r2SCAN meta-GGA gives the Ti5O2 (0 0 1) surface (No. 15) (5.4 Å thick film) a surface energy of 2.1 J/m².
r2SCAN meta-GGA gives Pd substituting for Ir (11-fold site) in Sc2Hf2Ir3 (R-3m) (1 in 21) a density of states within about 0.4 eV of the Fermi level of 0.335 states/eV per atom.
MACE-MPA-0 (machine-learned potential) gives a neutral Cd_i center in Cd3HgSe3Te (No. 156) (32-atom host supercell, chemical potentials taken from the elemental phases) a formation energy of 0.7 eV.
DFT (PBEsol) predicts that V11Ir (No. 71) has a volume of 13 Å³ per atom.
r2SCAN meta-GGA gives ScZnIn (No. 157) a density of states within about 0.4 eV of the Fermi level of 0.586 states/eV per atom.
TPSS gives the KBiS2 (10-10) surface (No. 164) (14.0 Å thick film) an ionization potential of 5.1 eV.
DFT (PBEsol) gives FeNiB (No. 46) a formation energy of -0.3 eV per atom.
r2SCAN meta-GGA predicts that a Ga_Al center in inverse Heusler Fe2CoAl (1 out of 8) (remark: doubtful) has a substitution energy of 0.4 eV.
DFT (PBEsol) predicts that Hf3Co2Cu2Au (No. 40) has a density of states within about 0.4 eV of the Fermi level of 0.710 states/eV per atom and an energy of mixing from Hf3Co2Au3 and Hf3Co2Cu3 in the P-62m structure of -9.183 meV/atom.
DFT (PBEsol) predicts that the CrB-type LaGa (1 0 0) surface (4.5 Å thick film) has a work function of 2.8 eV.
DFT (PBEsol) gives Rb2LiAlF6 (P-3m1) a volume of 15 Å³ per atom.
r2SCAN meta-GGA gives a neutral Ag_As center (4-fold site) in Ba2Ag4BiAs3 (No. 115) (supercell size: 30 atoms) a density of states within about 0.4 eV of the Fermi level of 0.278 states/eV per atom.
DFT-LDA gives a Pt_Co center (next to 4 Co, 4 Ru and 4 Ta) in Ta2Ru3Co3 (No. 115) (1 out of 12) a density of states within about 0.4 eV of the Fermi level of 1.085 states/eV per atom.
HSE06 hybrid DFT gives the La3GeS2 (1 0 0) surface (No. 71) (8.5 Å thick film) (remark: doubtful: it includes the strain energy of another functional's geometry) a surface energy of 1.1 J/m².
DFT (PBEsol) predicts that the trigonal Te (0001) surface (15.9 Å thick film) has a surface energy of 0.5 J/m².
DFT (PBEsol) gives a Cd_Sn center in Pd2AuSn (No. 123) (1 out of 8) a density of states within about 0.4 eV of the Fermi level of 0.433 states/eV per atom.
DFT (PBEsol) gives V substituting for Mo in TiMoC2 (R-3m) (1 in 7) a substitution energy of -0.9 eV.
HSE06 hybrid DFT gives the La2AgSi3 (11-20) surface (No. 187) (8.4 Å thick film) a theoretical band gap of 0.0 eV.
DFT (PBEsol) gives Np4SO3 (No. 221) a lattice constant a of 4.961 Å.
r2SCAN meta-GGA predicts that HfZr2C3 (No. 139) has a lattice constant a of 3.315 Å and a lattice constant c of 14.06 Å.
r2SCAN meta-GGA predicts that the D1a WNi4 (1 0 1) surface (6.0 Å thick film) has a surface energy of 3.2 J/m².
GW (G₀W₀@HSE06) predicts that MgCoF4 (No. 65) (biaxially strained by +1% in the (001) plane (tetragonal {001})) has a theoretical gap between filled and empty levels of 7.385 eV.
HSE06 hybrid DFT predicts that a neutral Va_Sc center in ScHfPt4In2 (No. 187) (supercell size: 32 atoms) has a density of states within about 0.4 eV of the Fermi level of 0.428 states/eV per atom.
WC predicts that NiCu5 (P-3m1) has a net magnetic moment of 0.0 μB per atom.
r2SCAN+SOC predicts that the W3Si4 (1 0 0) surface (No. 139) (4.8 Å thick film) has a surface energy of 2.9 J/m².
r2SCAN meta-GGA predicts that Ge substituting for Ga (9-fold site) in MnGa5 (I4/mcm) (1 in 20) has a density of states within about 0.4 eV of the Fermi level of 0.426 states/eV per atom, a spin polarisation near the Fermi level of -48.13 % and a largest spin moment on one atom of 2.801 μB.
optPBE-vdW predicts that a Cd_Ag center in CaMgAgGa (No. 216) (1 out of 8) has a density of states within about 0.4 eV of the Fermi level of 0.424 states/eV per atom.
DFT (PBEsol) gives a neutral Va_Ni center (13-fold site) in Ni3Au4 (No. 139) (supercell size: 35 atoms, chemical potential limit: Ni-rich) a formation energy of 0.8 eV.
r2SCAN meta-GGA predicts that Rh2Co3Ru (P-1) has a density of states within about 0.4 eV of the Fermi level of 1.096 states/eV per atom, a spin polarisation near the Fermi level of -33.18 % and a largest spin moment on one atom of 2.089 μB.
HISS gives Co2NiAl3 (No. 156) a theoretical band gap of 0.0 eV.
rSCAN predicts that the PbO2 (1 1 0) surface (No. 87) (15.9 Å thick film) has an electron affinity of 7.3 eV.
r2SCAN+SOC predicts that the Sc5AsTe5 (1 0 0) surface (No. 12) (6.0 Å thick film) has a density of states within about 0.2 eV of the Fermi level of 0.599 states/eV per atom.